1. interstitial C atom at the boundary between fcc Ir grains meeting on (1 -4 1)/(-11 -4 5), asymmetric Σ27, 35.4°, MLIP stability rank 47/148 (rank 1 most stable), solute coverage 1.06 atoms/nm²: GGA-PBEsol (remark: not checked against measurements) segregation energy from its most stable site in bulk Ir (negative if bound) -0.95 eV